First-principles data

1. PNH3Br3 (P-1): r2SCAN+D4 E_form -0.37 eV/atom
2. Sn2TlSbO8 (Immm): r2SCAN+rVV10 E_form -1.59 eV/atom
3. HfZnN2 (P2/m): r2SCAN meta-GGA E_form -1.10 eV/atom
4. OsScMn2O6 (R3): r2SCAN+U E_form -2.25 eV/atom
5. K2Sr(O2)2 (Ibam): r2SCAN meta-GGA E_form -1.58 eV/atom
6. Mn7SiO16 (P2/c): r2SCAN+U E_form -1.95 eV/atom
7. chalcopyrite MgGeAs2: r2SCANh E_form -0.37 eV/atom
8. Co3S2Br2 (P-4m2): r2SCAN+rVV10 E_form -0.53 eV/atom